formula; space group; system; functional; remark; result
cubic AlB₃N₄; No. 215; neutral N self-interstitial, 32-atom supercell; MN15; doubtful; calculated largest eigenvalue gap in the neighborhood of the Fermi level 3.562 eV
cubic GaS₈V₄(001) surface; -; thickness t = 9.5 Å; PBEsol; -; work function Φ 5.13 eV
ScHfP2; I41/amd; -; r2SCAN; -; density of states N(E) averaged over approximately E_F ± 0.2 eV 0.323 states/eV per atom
Cu2ZnSnSe3Te; Cm; -; GAM; -; calculated band-gap energy 0.00 eV
monoclinic LaOSe₂V; No. 12; -; HSE06; -; largest local magnetic moment (spin contribution) 1.939 μ_B
triclinic Cd₇S₂Se₆Sn; No. 1; neutral vacancy on the S sublattice (next to 4 Cd and 2 Sn), 32-atom supercell; r²SCAN+D3(BJ)-ATM; -; calculated HOMO-LUMO gap 0.000 eV
tetragonal Au₇GaSb₂Sn₂; No. 139; neutral Ga-on-Sn antisite defect, supercell size: 24 atoms, reference: pure elements; r2SCAN; -; formation energy -0.09 eV
trigonal Al₃InN₃P; No. 156; S on the P site, on 1 of 4 sublattice sites; PBEsol; -; density of states N(E) averaged over approximately E_F ± 0.4 eV 0.076 states/eV per atom